1. SbGaSe2Te (No. 12): PET-OMat-S (machine-learned potential) (remark: doubtful: it includes the strain energy of another functional's geometry) ΔHf -0.2 eV atom⁻¹